DFT results

PBE0 predicts that Zr₈MnSi₇O₃₂ (#5) has a ΔHf of -3.1 eV/atom.